Q: What does r2SCAN meta-GGA give for ordered Mg0.25Zn0.75S0.75Te0.25 (P3m1, no. 156) (keeping the CdZn3S3Te lattice)?
A: The average nearest-neighbour interatomic distance is 2.419 Å and the mean distance d_avg of the 4 nearest atoms from the Mg site is 2.621 Å.

Task: estimate the r2SCAN meta-GGA result for PbGe8Si3 (P3m1, no. 156) (strained +2.25% in shear between [1-100] and [11-20]).
Answer: average nearest-neighbour interatomic distance 2.441 Å, minimum first-shell coordination distance d_min of Si 2.395 Å and maximum first-shell bond length around silicon 2.575 Å